{"formula": "[Cd(C2H8N2)(OH)(H2O)3]⁺ in aqueous solution", "case": "octahedral, singlet, ligand bound by 2 amine N; ligand, in any protonation state: ethylenediamine", "xc": "B3LYP-D4/C-PCM with 12 explicit outer waters", "mean Cd–N_amine distance [Å]": 2.343, "Cd–O(H) bond length (avg.) [Å]": 2.240, "mean Cd–O(water) bond distance [Å]": 2.462, "total number of HBs donated to the outer solvating waters": 8, "number of solute–outer water hydrogen bonds with the solute as acceptor": 5}